Calculated properties

| Formula | Space group | Functional | Remark | Formation energy [eV per atom] |
|---|---|---|---|---|
| tetragonal Pt4Ni | I4/m, No. 87 | HSE06 | doubtful: it includes the strain energy of another functional's geometry | -0.16 |
| trigonal Cs3ClBr2 | P-3m1, No. 164 | r2SCAN | - | -2.16 |
| Mn4IrPt3Sn4 | P-43m | TM | - | -0.25 |
| cubic Sr2ZrTaO6 | Fm-3m, No. 225 | r²SCAN+D3(BJ)-ATM | - | -3.37 |
| orthorhombic Ca2CuNiSi4 | Imm2, No. 44 | SOGGA | doubtful: it includes the strain energy of another functional's geometry | -0.50 |
| trigonal TiVMo2N4 | P3m1, No. 156 | AM05 | doubtful: it includes the strain energy of another functional's geometry | -1.16 |
| orthorhombic Cr3Au5 | Cmmm, No. 65 | MS0 | not the ground state; doubtful: it includes the strain energy of another functional's geometry | 0.03 |
| tetragonal V2Pt3 | I4/mmm, No. 139 | TM | doubtful: it includes the strain energy of another functional's geometry | -0.54 |
| monoclinic ScBi2Se2S2Cl | Cm, No. 8 | rMS-RPBEl | doubtful: it includes the strain energy of another functional's geometry | -0.79 |
| tetragonal Ti5Mo3 | P4/mmm, No. 123 | vdW-DF3-opt2 | doubtful: it includes the strain energy of another functional's geometry | -0.06 |
| Ca4Cu8SiGeAs6 | I-42m | PBEsol | - | -0.52 |
| hexagonal In2TeSe | P-6m2, No. 187 | BEEF-vdW | - | -0.42 |